Calculated properties

chalcopyrite Ga0.5Al0.5P(001) surface, terminated by a half-occupied layer of P, with GaAl beneath; DFT (r2SCAN); occupied surface-state energy relative to the VBM: 0.40 eV; lowest empty surface level below the bottom of the conduction band: 0.36 eV; direction-averaged surface stress (tensile positive): 1.4 N/m
tetragonal BaAgTeF(102) surface (P4/nmm, no. 129), AgF-terminated, with Te beneath; r2SCAN+rVV10; occupied surface-state energy relative to the VBM: 0.32 eV; direction-averaged surface stress (tensile positive): 0.4 N/m